Simulation summary

formula  space group  theory  E_form [eV/atom]
AgSn  #63  r2SCAN  0.13
NaPdH₂F₈  #2  r²SCAN+rVV10  -1.69
La₂Cu₄GaAl₃  #115  r2SCAN  -0.41
MgIn₃Sn  #14  r2SCAN  -0.01
C5H4N2O2  Pnma  r²SCAN+rVV10  -0.28
Zr₂RhPt₉  #123  r2SCAN  -0.72
SrAs2  Pnma  r²SCAN+rVV10  -0.92
Na₂ReCl₆  #148  r²SCAN+rVV10  -1.49
KCu₆Cl₁₂  #148  r²SCAN+U+rVV10  -0.89
RbK₂Cu₃P₂  #166  r2SCAN  -0.42
Tl2CuPSe4  I-4  r²SCAN+rVV10  -0.30
TlH₂PO₃Se  #8  r2SCAN  -1.32